HISS run on SrCuCo2F8 (space group Cmmm) finished: calculated band gap = 4.4 eV